We ran DFT (r2SCAN) on Ti6LiAs2 (space group P-62m) and found that its mass per unit volume is 5.183 g/cc, its ⟨dNN⟩ is 2.568 angstrom, its a is 6.920 angstrom, its cell length c is 3.430 angstrom and its ⟨d⟩ from the Li site to its 6 NNs is 2.428 angstrom. When Al2ZnCoY (space group I4mm) is calculated with DFT (r2SCAN), the mass per unit volume is 5.171 g/cc, the ⟨dNN⟩ is 2.495 angstrom, the a is 4.032 angstrom, the cell length c is 10.56 angstrom and the ⟨d⟩ from the Co site to its 5 NNs is 2.367 angstrom. When luzonite-type Ga3InP4 is calculated with DFT (r2SCAN), the mass per unit volume is 4.318 g/cc, the ⟨dNN⟩ is 2.394 angstrom, the a is 5.564 angstrom and the ⟨d⟩ from the P site to its 4 NNs is 2.411 angstrom. We ran DFT (r2SCAN) on ZnNiPtAg (space group I-4m2) and found that its mass per unit volume is 12.63 g/cc, its ⟨dNN⟩ is 2.707 angstrom, its a is 3.831 angstrom, its cell length c is 7.651 angstrom and its ⟨d⟩ from the Ag site to its 12 NNs is 2.708 angstrom. We ran DFT-PBEsol on RuPt3 (space group Pm-3m) and found that its mass per unit volume is 19.54 g/cc, its ⟨dNN⟩ is 2.742 angstrom, its a is 3.878 angstrom, its mean interatomic distance between platinum and its 12 nearest neighbouring atoms is 2.742 angstrom and its mean interatomic distance between ruthenium and its 12 nearest neighbouring atoms is 2.742 angstrom. When FeWV4 (space group Cmmm) is calculated with DFT (r2SCAN), the mass per unit volume is 9.411 g/cc, the ⟨dNN⟩ is 2.559 angstrom, the a is 4.175 angstrom, the unit-cell parameter b is 8.967 angstrom, the cell length c is 4.180 angstrom and the ⟨d⟩ from the Fe site to its 8 NNs is 2.560 angstrom. When Cu6ScY (space group P4/mmm) is calculated with DFT (r2SCAN), the mass per unit volume is 7.150 g/cc, the ⟨dNN⟩ is 2.650 angstrom and the average Cu-site bond length (first coordination sphere) is 2.852 angstrom. When CdSrO2 (space group P3121) is calculated with DFT (r2SCAN), the mass per unit volume is 5.380 g/cc, the ⟨dNN⟩ is 2.216 angstrom, the a is 5.950 angstrom, the cell length c is 7.008 angstrom and the ⟨d⟩ from the Cd site to its 4 NNs is 2.188 angstrom. We ran DFT (r2SCAN) on KTlZn2F6 (space group Fm-3m) and found that its mass per unit volume is 5.929 g/cc, its ⟨dNN⟩ is 2.214 angstrom, its a is 8.178 angstrom, its mean interatomic distance between potassium and its 12 nearest neighbouring atoms is 2.891 angstrom and its mean interatomic distance between thallium and its 12 nearest neighbouring atoms is 2.891 angstrom. When Sn2Mn2Ca (space group I4/mmm) is calculated with DFT-PBEsol, the mass per unit volume is 5.957 g/cc, the ⟨dNN⟩ is 2.772 angstrom, the a is 4.301 angstrom, the cell length c is 11.67 angstrom and the ⟨d⟩ from the Ca site to its 16 NNs is 3.489 angstrom. We ran r²SCAN+rVV10 on 2H-WTe2 (space group P63/mmc) and found that its mass per unit volume is 9.458 g/cc, its ⟨dNN⟩ is 2.723 angstrom, its a is 3.539 angstrom, its cell length c is 14.21 angstrom and its ⟨d⟩ from the Te site to its 3 NNs is 2.723 angstrom. In the lab, WTe2 (orthorhombic, Pmn21) shows a density of 9.43 g/cm³ (298 K). When NbNi2Si2 (space group I4/mmm) is calculated with DFT (r2SCAN), the mass per unit volume is 6.934 g/cc, the ⟨dNN⟩ is 2.343 angstrom, the a is 3.586 angstrom, the cell length c is 9.926 angstrom and the ⟨d⟩ from the Nb site to its 16 NNs is 2.923 angstrom.